According to SevenNet-l3i5 (machine-learned potential), GaSc$_{2}$YN$_{4}$ (I4/mmm) has an isotropic shear modulus μ (Hill approximation) of 110.4 GPa, a VRH-averaged elastic modulus E of 277.2 GPa, a single-crystal elastic constant C11 of 316.7 GPa, a single-crystal elastic constant C12 of 92.81 GPa, a single-crystal elastic constant C13 of 128.4 GPa and a single-crystal elastic constant C33 of 383.3 GPa.